DFT results

Compound & Symmetry & Theory & Remark & Energy of mixing from Sc6S5 and Sc6Te5 in the C2/m structure [meV/atom] \\
\hline
Sc6TeS4 & C2/m & PET-OMat-S (machine-learned potential) & doubtful: the cell and its end members may not have kept one structure & 25.80 \\